Formula	Case	Functional	Remark	Segregation energy, E_seg = E(segregated) − E(most stable site in bulk Cu) [eV]
interstitial C at the asymmetric 52.2° grain boundary (3 -4 0)/(2 -11 10) (Σ75) in fcc Cu	site ranked 24 of 70 from the most stable by a learned potential, 1.04 solute atoms per nm²	PBEsol	not checked against measurements	-0.60